Simulation summary

r²SCAN+rVV10 predicts that C$_{2}$H$_{10}$O$_{3}$S (P2$_{1}$/c) has an electrons per atom (filled shells, C 2p) of 3.4, a band centre from the valence band top (filled shells, C 2p) of -4.78 eV, an electrons per atom (filled shells, H 1s) of 0.5, a band centre from the valence band top (filled shells, H 1s) of -5.44 eV, an electrons per atom (filled shells, O 2p) of 5.0 and a band centre from the valence band top (filled shells, O 2p) of -3.21 eV.
r²SCAN+U gives TlCeW$_{2}$O$_{8}$ (C2/c) an electrons per atom (filled shells, Ce 4f) of 1.2, a band centre from the valence band top (filled shells, Ce 4f) of -0.30 eV, an electrons per atom (filled shells, W 5d) of 3.0, a band centre from the valence band top (filled shells, W 5d) of -6.52 eV, an electrons per atom (filled shells, O 2p) of 4.8 and a band centre from the valence band top (filled shells, O 2p) of -4.85 eV.